DFT results

| Compound | Space group | System | Functional | Remark | Result |
|---|---|---|---|---|---|
| bare Ru(0001) versus methylated amorphous SiO2 (a model of SiOCH), with 2.8 Si-CH3 and 1.4 OH per nm² | - | initial uptake of tricarbonyl(trimethylenemethane)ruthenium after the inhibitor iodoethane (100 Pa; a layer with a one-molecule gap in each cell wherever it stays), precursor at 10 Pa | transition-state theory on rev-vdW-DF2//r2SCAN+rVV10 (no better than guessing on published processes) | this method missed its lab check on sticking probabilities; first steps on ideal surfaces, not a film's selectivity; one patch of a glass that a learned potential made; the limits are for a further step that takes 1 s or no time; the slab may have a lower form; this approach missed its lab check on selectivity; uptake on Ru(0001) may be too high; uptake on SiOCH may be too low | lower estimate of log10 of the relative uptake rate, Ru(0001) vs. SiOCH, at T = 250 °C 9.9; lower estimate of log10 of the relative uptake rate, Ru(0001) vs. SiOCH, at T = 350 °C 9.0; upper bound on log10 of the uptake-rate ratio, Ru(0001) to SiOCH, at 250 °C 12.3; upper bound on log10 of the uptake-rate ratio, Ru(0001) to SiOCH, at 350 °C 13.1 |
| amorphous InGaZnO4 of low density (5.53 g/cm³) | - | O atom (neighbours Ga at 1.88 Å (which has 4 O), Zn at 2.00 Å (4 O), In at 2.15 Å (6 O); 3.93 Å from the defect) at an O vacancy holding two H (charge 0; as two H on metals; the missing O was bonded to 1 Ga and 2 Zn; nearest metals Zn at 1.7 Å, Ga at 2.2 Å, Zn at 2.6 Å, Zn at 3.3 Å and Ga at 3.7 Å) | HSE06 on r2SCAN geometries | such values missed their lab check; a learned potential made the glass; includes a lasting rearrangement of the glass; the sign means little, as η is near 1 | ¹⁷O NMR quadrupolar coupling parameter C_Q 3.32 MHz; quadrupole asymmetry parameter η 0.85 |
| missing aluminum atom at the C15 Al2Ca(100) surface terminated by calcium | - | bulk-truncated surface, most stable termination | DFT-r2SCAN | this method missed its lab check on pure metals' adatoms; its lowest form is Ca vacancy plus Ca on Al's site; uses lower magnetic states in which it wasn't relaxed; this ideal face wouldn't be stable in equilibrium | Em (faster of two perpendicular surface axes) 0.88 eV; activation energy of diffusion, formation plus migration (along the faster of two perpendicular surface axes, stoichiometric crystal at 300 °C) 1.25 eV; migration barrier counted from the lowest metastable state on its path (along the faster of two perpendicular surface axes) 0.69 eV; migration barrier Em along the slower of two orthogonal in-plane axes 1.69 eV; activation energy of diffusion, formation plus migration (along the slower of two perpendicular surface axes, stoichiometric crystal at 300 °C) 2.06 eV; migration barrier counted from the lowest metastable state on its path (along the slower of two perpendicular surface axes) 1.50 eV |
| elementary step HCOOH* → COOH* + H* on CO-covered Rh(111) with 6.0 preadsorbed CO per nm² | - | slab cell with a surface area of 1.01 nm² | RPBE//rev-vdW-DF2 | not checked against measurements | reaction energy for separately adsorbed reactants and products -0.16 eV |
| the gas-phase abstraction Ir(MeCp)(cod) + H → Ir(cyclo[CH2CH2CHCHCH2CHCHCH])(MeCp) + H2 | - | cod: 1,5-cyclooctadiene | transition-state theory with Eckart tunneling on r2SCAN-D4//ωB97X-D3(BJ) | not checked against measurements | log10 rate constant (cm3 molecule-1 s-1, 100 °C, high-P limit) -9.0; log10 rate constant (cm3 molecule-1 s-1, 200 °C, high-P limit) -9.2; log10 rate constant (cm3 molecule-1 s-1, 300 °C, high-P limit) -9.4; log10 rate constant (cm3 molecule-1 s-1, 400 °C, high-P limit) -9.5 |
| monoclinic HfO2 | - | Au in an interstitial position, charge +2, spin 1/2, about Ci symmetry, nucleus: O with 1 Au at 2.09 Å and 3 Hf at 2.13 to 2.26 Å, 2.09 Å from the atom with the most spin, mean of 2 alike | DFT-HSE06 | this charge is never the stable one | p-projected spin magnetization within the atom's PAW sphere 0.119 electrons |
| uncovered (0001) face of ruthenium | - | S atom (bonded to H and C, and to 2 Ru of the surface) of intact adsorbed HexSH, surface coverage 0.99 nm⁻² | r2SCAN on r2SCAN+rVV10 geometries | at best metastable, as a reacted form is lower | net Bader charge of the sulfur atom in the ground state -0.03 e; QTAIM charge of S in the presence of the core hole, including the hole's charge -0.24 e; screening electrons gained by the adsorbate with the core hole (Bader count, which overstates charge transfer) 0.81 |
| the gas-phase dissociative electron attachment e⁻ + tBuNH2 → (CH3)2CNH2⁻ + CH3 | - | parent molecule: tert-butylamine | r2SCAN-D4//ωB97X-D3(BJ) | not checked against measurements | thermochemical threshold Eth(0 K) 3.40 eV |
| second intermediate in the aqueous cleavage of the Ge-O bond of Ge(OH)F2-OGe(OH)3 (a cluster model of GeO2) by acid hydrolysis with H3O⁺ | - | 3 further explicit waters, etchant at 1 mol/L, associative path; at this point: adduct | B3LYP-D4/C-PCM | - | d(Ge–O) for the bond to the leaving group 1.833 Å |
| amorphous SiO2 with 4.1 OH groups/nm² | - | N atom (in C3H8HfN; bonded to 2 C and Hf) of the adsorbed product of the step O-H* + (O)2Hf(NEtMe)2* → (O)3Hf(NEtMe)* + HNEtMe (earlier: Hf(NEtMe)4 binds at O-H and loses NEtMe as HNEtMe, then the grafted group loses NEtMe as HNEtMe to another O-H), surface coverage 0.69 nm⁻² | r2SCAN+rVV10 | one small patch, and a learned potential made the glass; the surface is metastable, as it has a lower form; the product may have lower forms | smallest bond length d(N–C) 1.45 Å; maximum bond distance r_max(N–C) 1.46 Å; N-Hf bond distance 1.97 Å; vertical offset Δz from the highest non-H atom of the pre-adsorption surface 2.0 Å |
| Pt(111)/wz-Al0.67Sc0.33N(0001)/Pt(111) heterostructure under short-circuit conditions | - | 8 cation planes thick, ordered alloy with zigzag chains of the rarer cation, fcc Pt strained to fit the film, abrupt single-domain model, with 1/3 N removed for each outermost cation at its top interface, polarized toward the top interface, planes counted from the interface that the polarization points away from | r2SCAN+rVV10 | not checked against measurements | avg. cation Bader charge, cation plane no. 1 2.23 e; avg. cation Bader charge, cation plane no. 2 2.23 e; avg. cation Bader charge, cation plane no. 3 2.23 e; avg. cation Bader charge, cation plane no. 4 2.23 e; avg. cation Bader charge, cation plane no. 5 2.23 e; avg. cation Bader charge, cation plane no. 6 2.22 e |
| TiO2:Al,H (rutile, 1 Al_Ti + 1 H_i in 8 f.u.) | - | coherent epitaxial (101) film on RuO2, most stable of the arrangements tested, P1 structure | DFT-PBEsol | not checked against measurements; for one orientation of the dopants | strain energy E_strain relative to the zero-stress cell 13.6 meV per formula unit; mean biaxial stress (negative if compressive) -4.4 GPa; in-plane film strain due to the basal lattice mismatch (positive if tensile) -2.63 %; strain applied to the film plane via the c lattice parameter (tension positive) 5.41 % |
| CW | P-6m2 | freestanding 0.51-nm-thick (10-10)-oriented thin film, 4 atomic layers thick, inequivalent surfaces, C termination on top | DFT-r2SCAN | not checked against measurements; magnetic here, unlike the bulk, perhaps spuriously | energy ΔE above the bulk crystalline phase (T = 0 K) 1.018 eV/atom; effective surface energy γ_eff at 0 K (excess energy per nominal area) 3.94 J/m^2 |
| gaseous CoCl2(AsH3) | - | name: (arsine)dichlorocobalt | PBE0-D3(BJ)//ωB97X-D3(BJ) | not checked against measurements; a ground state's spin is unsure | adiabatic ionization energy (AIE) 9.01 eV |
| interstitial H in a stack of monoclinic HfO2(010) between TiN(001) electrodes with 7.5 extra O per nm² | - | in monoclinic HfO2, 8.4 Å from the outermost electrode plane at interface 1, 9.4×10¹³ cm⁻² | DFT-r2SCAN | one site in one model; only one void was searched; not checked against measurements | E_f at the electrode's EF (H2 molecule reference) 0.89 eV |
| gas-phase dissociative electron attachment e⁻ + SnMe3(GeH3) → SnMe3⁻ + GeH3 | - | - | ωB97M-V//ωB97X-D3(BJ) | not checked against measurements | thermochemical threshold Eth(0 K) 1.20 eV |
| monoclinic (P21/c) HfO2 with Lu on 12.5% of the cation sites and Nb on 12.5% of the cation sites | - | stress-free, one quasi-random Hf24Lu4Nb4O64 cell | DFT-PBEsol | not checked against measurements | calculated bandgap (counting any defect levels) 2.78 eV |
| amorphous InGaO_x (In/Ga = 1/5) | - | Ga atom (neighbours O at 1.83, 1.87, 1.87 and 1.88 Å; nearest metal Ga at 3.01 Å; 4.72 Å from the defect) at an O vacancy (charge +1; the missing O was bonded to 1 In and 2 Ga; nearest metals In at 2.0 Å, Ga at 2.0 Å, Ga at 3.1 Å, Ga at 3.1 Å and Ga at 3.5 Å) | LAK on r2SCAN geometries | not checked against measurements; a learned potential made the glass; the isotropic part lacks core polarization; this form is never the stable one in HSE06 | A_iso(⁶⁹Ga) 135 MHz; smallest-magnitude principal value of the ⁶⁹Ga hyperfine tensor 130 MHz; ⁶⁹Ga hyperfine coupling Ayy (intermediate-magnitude principal value) 131 MHz; principal value of A(⁶⁹Ga) with the largest magnitude 143 MHz |
| Al(111) with 8.2 H per nm² on its terrace | - | etch step *AlH2 + *H → AlH3(g) (the Al is an adatom, and takes H from the terrace), 1.10 nm² cell | r2SCAN+rVV10 | other bonds change too | aluminum-hydrogen distance in the transition-state geometry, for the bond that forms 2.67 Å; Al-H distance at the transition state, a bond that the reaction breaks, shorter of two 1.62 Å; Al-H interatomic distance at the saddle point, longer of two bonds the reaction breaks 3.49 Å; lower bound for the TS imaginary mode (magnitude) 197 cm-1 |
| CrOI2⁺ + O + 2e⁻ channel in electron ionization of gaseous CrO2I2 | - | - | B2GP-PLYP-D3(BJ)//ωB97X-D3(BJ) | not checked against measurements; the double hybrid and the other functionals disagree; a ground state's spin is unsure | thermochemical threshold Eth(0 K) 15.92 eV |
| free pair of neutral rubidium and yttrium atoms | - | lowest-energy electronic solution found, vs. two non-interacting atoms | scalar-relativistic ωB97M-V | not checked against measurements | energy relative to the separated atoms at R = 1.3 Å 67.91 eV; energy relative to the separated atoms at R = 1.4 Å 47.80 eV; energy relative to the separated atoms at R = 1.5 Å 34.05 eV; energy relative to the separated atoms at R = 1.6 Å 24.39 eV; energy relative to the separated atoms at R = 1.8 Å 12.63 eV; energy relative to the separated atoms at R = 2 Å 6.521 eV |
| amorphous indium gallium zinc oxide with an atomic ratio of In:Ga:Zn = 3:1:2 | - | O atom (bonded to 1 In, 1 Ga and 1 Zn; to 1 In, 1 Ga and 2 Zn without the defect; 1.80 Å from the defect) at interstitial H (charge +1; as a hydroxyl; nearest metals In at 2.6 Å, In at 2.7 Å, In at 2.7 Å, Zn at 2.9 Å and Ga at 3.0 Å) | DFT-r2SCAN | such values missed their lab check; a learned potential made the glass; the structure isn't a minimum in HSE06 | ¹⁷O NMR quadrupolar coupling parameter C_Q 3.97 MHz; quadrupole asymmetry parameter η 0.89 |
| water attack on cluster-modeled SiO2 (Si(OSiH3)2F-OSiH3) with Si-O bond rupture in aqueous solution | - | model with 3 extra explicit waters, reacting associatively in pure water | DLPNO-CCSD(T)/CBS//B3LYP-D4 plus ωB97M-V/SMD solvation | this method missed its lab check | Gibbs free energy of the reactant complex relative to the separated reactants at 25 °C 27.1 kJ mol⁻¹; free energy of the Si–O bond-forming transition state TS1 relative to the isolated reactants at 25 °C 55.4 kJ mol⁻¹; Gibbs free energy at 25 °C of adduct intermediate Int1 referenced to the infinitely separated reactants 47.0 kJ mol⁻¹; Gibbs free energy of TS2 (2 H transfers) relative to the separated reactants at 25 °C 82.6 kJ mol⁻¹; Gibbs free energy change from the separated reactants to the second intermediate, an adduct, at 25 °C 74.4 kJ mol⁻¹; Gibbs energy ΔG at 25 °C of the third intermediate (an adduct) referenced to infinitely separated reactants 63.5 kJ mol⁻¹ |
| alpha-Al2O3 | R-3c | C on Al's site next to a vacancy of Al, charge -2, C3 symmetry, local vibrational mode: the highest of 2, 2-fold degenerate | RPBE at r2SCAN's lattice | its lab check passed, but had no case like this | harmonic frequency ω 1458 cm-1 |
| AlNi | Pm-3m | freestanding 0.72-nm-thick (100)-oriented thin film, 5-atomic-layer slab, Al termination on both surfaces, 300 K, current ∥ [010] | PBEsol on rescaled r2SCAN geometries | not checked against measurements; a slightly lower magnetic state may exist | ballistic conductance per unit width for a Fermi level shift of -0.2 eV 9.22 G₀/nm; ballistic conductance per unit width for a Fermi level shift of -0.1 eV 10.3 G₀/nm; ballistic conductance per unit width for a Fermi level shift of +0.1 eV 12.5 G₀/nm; ballistic conductance per unit width for a Fermi level shift of +0.2 eV 12.7 G₀/nm |
| the gas-phase reaction SiMe3(NHSiMe3) → SiMe2(NHSiMe3) + Me | - | - | ωB97M(2)//PBE0-D3(BJ) | - | BDE at 298 K 391.6 kJ mol⁻¹ |
| amorphous indium gallium zinc oxide with an atomic ratio of In:Ga:Zn = 1:2:1 | - | O atom (bonded to 2 Ga and 1 Zn; 3.17 Å from the defect) at interstitial H (charge -1; as a hydroxyl; nearest metals Ga at 2.5 Å, Ga at 2.6 Å, Ga at 2.6 Å, In at 2.7 Å and Ga at 3.4 Å) | DFT-r2SCAN | such values missed their lab check; a learned potential made the glass; metals trap two of the electrons, and in HSE06 such forms are almost never as stable as charge +1; includes a lasting rearrangement of the glass | ¹⁷O NMR quadrupolar coupling parameter C_Q 4.15 MHz; quadrupole asymmetry parameter η 0.46 |
| amorphous indium gallium zinc oxide with an atomic ratio of In:Ga:Zn = 5:1:6 | - | H on metal at an O vacancy holding two H (charge +2) | HSE06 on r2SCAN geometries | such values missed their lab check, which had only other elements; a learned potential made the glass; some sites include a lasting rearrangement of the glass | absolute ²H quadrupole coupling constant C_Q, averaged over 4 sites 0.067 MHz; ²H quadrupole coupling e²qQ/h (C_Q), smallest magnitude among 4 sites 0.054 MHz; ²H nuclear quadrupole coupling constant C_Q (absolute value, maximum over 4 sites) 0.088 MHz; spread (1 s.d.) in the absolute value of the nuclear quadrupole coupling constant C_Q of ²H among 4 sites 0.016 MHz |
| La-doped wurtzite Ga0.75Sc0.25N with La on 12.5% of cation sites | - | σ = 0, single SQS configuration, Ga30Sc12La6N48 | DFT-PBEsol | not checked against measurements | squared thickness-mode coupling factor k_t² 11.3 % |
| AlN | - | O replacing N, defect charge of +1 | DFT-PBEsol | - | radial distance R of the 3 nearest Al atoms from O 1.96 Å; O–Al stretching force constant for the 3 nearest Al neighbors 2.6 eV/Å²; O–Al distance (4th nearest Al atom) 1.97 Å; k_stretch(O–Al) for the 4th nearest Al 1.9 eV/Å² |
| SeZn | - | Ru replacing Zn | DD-RSH-CAM | - | 0–0 transition energy for hole capture starting from charge state -1 2.13 eV; lattice relaxation energy for hole capture by the -1 charge state 0.22 eV; ⟨ħω⟩ (h⁺ capture, initial q = -1) 24 meV; Huang–Rhys factor (lower bound) for hole capture in the -1 charge state 9.3; crossing-point barrier for nonradiative multiphonon hole capture by the center in charge state -1 4.13 eV; PL peak position for radiative hole capture by the -1 charge state 1.91 eV |
| OH-terminated 4H-SiC(0001) (one OH per surface Si atom) | - | reaction OH* + aniline → NHPh* + H2O, in-plane cell area 0.98 nm² | r2SCAN+rVV10 | an unconfirmed saddle; on the hexagonally stacked one of this polytype's two terraces | H–O separation at the saddle point for the bond that forms 1.07 Å; Si–N separation at the saddle point for the bond that forms 1.83 Å; N–H separation at the saddle point for the bond that breaks 1.39 Å; Si–O separation at the saddle point for the bond that breaks 2.80 Å; minimum possible magnitude of the transition state's imaginary frequency 101 cm-1 |